Calculated properties

compound & functional & remark & result \\
\hline
Pm-3m Ni3Si (100)/R-3m NaN3 (01-12) stack & r2SCAN+rVV10 & this method failed a lab check: work of separation & work of separation per unit area 0.78 J/m2 \\
I41/amd Mg2NF (001)/Pm-3m ScF3 (100) stack & r2SCAN+rVV10 & - & work of separation per unit area 0.78 J/m2; minimum interfacial distance 2.00 angstrom; interface dipole -1.25 eV \\